DFT results

When the band of the Si-O stretch of OH bonded to Si (mixed with the wag of CH2 bonded to C and Ru; motion of the slab's own bonds; the higher in wavenumber of 2 such; one mode per cell) at the reacting site after the step O-H* + Ru(EtCp)(dmpd) → O-Ru(dmpd)* + EtCpH (dmpd = 2,4-dimethylpentadienyl) on α-cristobalite SiO$_2$(101) surface with 4.9 single silanol groups per nm² (slab model with a cell area of 1.6 nm²) is calculated with r²SCAN+rVV10 (remark: such values missed their lab check in r2SCAN+rVV10; the product may have lower forms), the harm. freq. is 962 cm⁻¹.